Computed values

1. LiAl₇ (space group P6̄m2): MACE-MPA-0 (machine-learned potential) elastic constant C44 9.61 GPa, Poisson's ratio (Hill) 0.386, longitudinal acoustic velocity (polycrystalline average) 5.982 km/s, speed of sound (shear waves, polycrystal) 2.576 km/s, elastic Debye temperature θD 340.9 K
2. HgZnS2 (space group P3m1): SevenNet-l3i5 (machine-learned potential) elastic constant C44 17.17 GPa, Poisson's ratio (Hill) 0.351, longitudinal acoustic velocity (polycrystalline average) 3.743 km/s, speed of sound (shear waves, polycrystal) 1.795 km/s, elastic Debye temperature θD 209.8 K
3. HfZrNbN₃ (space group I4mm): SevenNet-l3i5 (machine-learned potential) elastic constant C44 81.12 GPa, Poisson's ratio (Hill) 0.326, longitudinal acoustic velocity (polycrystalline average) 6.556 km/s, speed of sound (shear waves, polycrystal) 3.329 km/s, elastic Debye temperature θD 489.3 K
4. In₄NP₂As (space group R3m): PET-MAD-S 1.6 (machine-learned potential) elastic constant C44 27.15 GPa
5. Be₂Zn₂S₃Se (space group P3m1): SevenNet-0 (machine-learned potential) elastic constant C44 29.96 GPa, Poisson's ratio (Hill) 0.293, longitudinal acoustic velocity (polycrystalline average) 5.557 km/s, speed of sound (shear waves, polycrystal) 3.006 km/s, elastic Debye temperature θD 380.0 K
6. ordered CdS₀.₅Se₀.₅ (space group R3m): PET-OMAD-S (machine-learned potential) elastic constant C44 12.82 GPa, Poisson's ratio (Hill) 0.373, longitudinal acoustic velocity (polycrystalline average) 3.776 km/s, speed of sound (shear waves, polycrystal) 1.698 km/s, elastic Debye temperature θD 191.6 K
7. NaLiVNbS6 (space group R3): MACE-MPA-0 (machine-learned potential) elastic constant C44 6.78 GPa, Poisson's ratio (Hill) 0.270, longitudinal acoustic velocity (polycrystalline average) 3.881 km/s, speed of sound (shear waves, polycrystal) 2.179 km/s, elastic Debye temperature θD 258.8 K
8. Cs₄IrPtF₁₂ (space group P3̄m1): PBE elastic constant C44 4.94 GPa, largest local magnetic moment (spin contribution) 0.495 μB